C6H8Cl4N4Pt (C2/c)
functional: r2SCAN+SOC
valence spin splitting: 0.00 meV
valence spin splitting coefficient α: 0.00 eV Å
conduction spin splitting: 0.00 meV
conduction spin splitting coefficient α: 0.00 eV Å